ZrMo2Al4 in I4/mmm by r2SCAN => volume 16.4 Å³/atom
SmCrB4 in Pbam by r2SCAN => volume 10.2 Å³/atom
CaZr(AsO4)2 in I-4m2 by r2SCAN => volume 12.4 Å³/atom
Zn4SeS3 in R3m by r2SCAN => volume 20.3 Å³/atom